Q: What does HSE06 on r²SCAN+rVV10 geometries give for P42/nmc tetragonal ZrO₂, Lu on 18.8% of cation sites, compensating O vacancies on 4.69% of O sites (fully relaxed, single Zr₂₆Lu₆O₆₁ SQS) (remark: not checked against measurements; nearer to cubic than to tetragonal)?
A: The theoretical band gap (counting any defect levels) is 5.41 eV.

Task: estimate the HSE06 on r²SCAN+rVV10 geometries result for wurtzite AlN with La on 25% of the cation sites, with the dopants filling whole columns along c (stress-free, Al36La12N48 cell) (remark: this method missed its lab check).
Answer: theoretical band gap (counting any defect levels) 3.16 eV

Task: estimate the HSE06 on r²SCAN+rVV10 geometries result for a 4-layer stack of WSi2N4 in AbBcBbA BcCaCcB CaAbAaC AbBcBbA stacking (stacking order: bottom → top, anions: uppercase) (remark: not checked against measurements).
Answer: theoretical band gap 2.34 eV

Task: estimate the HSE06 on r²SCAN+rVV10 geometries result for wurtzite-type GaN with erbium substituted on 25% of the cation sites (cell relaxed to zero stress, single Ga₃₆Er₁₂N₄₈ SQS, lowest-energy polarization inversion path found with no imposed uniformity, 48 f.u.) (remark: 4f levels left out).
Answer: theoretical band gap (at the transition state) 2.75 eV

Q: What does r²SCAN+rVV10 give for antipolar orthorhombic (Pbca) Hf0.5Zr0.5O2 with Gd on 6.25% of the cation sites and compensating vacancies on 1.56% of the O sites (stress-free, one quasi-random Hf15Zr15Gd2O63 cell) (remark: not checked against measurements; 4f levels left out)?
A: The theoretical band gap (counting any defect levels) is 3.92 eV.

Task: estimate the PBEsol result for layered hexagonal (held flat) GaN with Zn on 4.17% of the cation sites and O on 4.17% of the anion sites (stress-free, one quasi-random Ga46Zn2N46O2 cell) (remark: the same calculation in HSE06 missed its lab check).
Answer: theoretical band gap (counting any defect levels) 1.34 eV

Task: estimate the HSE06 result for tetragonal (P42/nmc) ZrO2 with Ca on 3.12% of the cation sites, compensating vacancies on 1.56% of the O sites and uncompensated vacancies on 1.56% of the O sites (stress-free, one quasi-random Zr31CaO62 cell) (remark: not checked against measurements).
Answer: theoretical band gap (counting any defect levels) 2.19 eV

Q: What does LDA give for Li-Ti co-doped wurtzite AlN with 4.17% Li and 8.33% Ti on the cation sites (fully relaxed, single Al₄₂Ti₄Li₂N₄₈ SQS) (remark: the same calculation in HSE06 missed its lab check)?
A: The theoretical band gap (counting any defect levels) is 2.09 eV.

Task: estimate the HSE06 result for wurtzite-type Al₀.₆₇Sc₀.₃₃N with indium substituted on 12.5% of the cation sites (fully relaxed, single Al₂₆Sc₁₆In₆N₄₈ SQS) (remark: this method missed its lab check).
Answer: theoretical band gap (counting any defect levels) 4.11 eV

Task: estimate the HSE06 on r²SCAN+rVV10 geometries result for O-deficient, N-doped monoclinic HfO₂ (P21/c), 3.12% of anion sites holding N and 1.56% of O sites empty for charge neutrality (constrained to polar-phase (111) (ε_biaxial = 0%), own most stable orientation, Hf₃₂O₆₁N₂ per cell) (remark: not checked against measurements; the monoclinic phase is strongly distorted).
Answer: theoretical band gap (counting any defect levels) 4.86 eV

Task: estimate the HSE06 on r²SCAN+rVV10 geometries result for Hf₀.₅Zr₀.₅O₂ in the polar orthorhombic Pca2_1 structure with La replacing 6.25% and Y replacing 6.25% of the cations, charge-balanced by vacancies on 3.12% of the O sites (fully relaxed, single Hf₁₄Zr₁₄La₂Y₂O₆₂ SQS) (remark: not checked against measurements).
Answer: theoretical band gap (counting any defect levels) 5.36 eV

Task: estimate the DD-PBE0 on r²SCAN+rVV10 geometries result for RP-phase Sr₃Ti₂O₇ with 2 Ba_Sr per 2 f.u. (lowest-energy configuration found, relaxed to zero stress, space group I4/mmm) (remark: not checked against measurements).
Answer: theoretical band gap 3.48 eV

Q: What does HSE06 on r²SCAN+rVV10 geometries give for antipolar orthorhombic (Pbca) HfO2 with Al on 12.5% of the cation sites and Ta on 12.5% of the cation sites (stress-free, one quasi-random Hf24Al4Ta4O64 cell) (remark: not checked against measurements)?
A: The theoretical band gap (counting any defect levels) is 5.09 eV.

Q: What does HSE06 on r²SCAN+rVV10 geometries give for Hf₀.₅Zr₀.₅O₂, tetragonal, S.G. P42/nmc (on a (111) polar-phase template at 0% epitaxial strain, in its own energetically favored orientation, one Hf₁₆Zr₁₆O₆₄ quasirandom configuration) (remark: not checked against measurements)?
A: The theoretical band gap is 5.95 eV.

Task: estimate the HSE06 on r²SCAN+rVV10 geometries result for rock salt Al0.83Sc0.17N with compensating vacancies on 2.08% of the cation sites and compensating vacancies on 2.08% of the N sites (stress-free, one quasi-random Al39Sc8N47 cell) (remark: this method missed its lab check).
Answer: theoretical band gap (counting any defect levels) 2.52 eV

Task: estimate the r²SCAN+rVV10 result for boron-doped zinc blende Al₀.₇₅Sc₀.₂₅N, 2.08 at.% on the cation sublattice (fully relaxed, single Al₃₅Sc₁₂BN₄₈ SQS) (remark: the same calculation in HSE06 missed its lab check).
Answer: theoretical band gap (counting any defect levels) 3.18 eV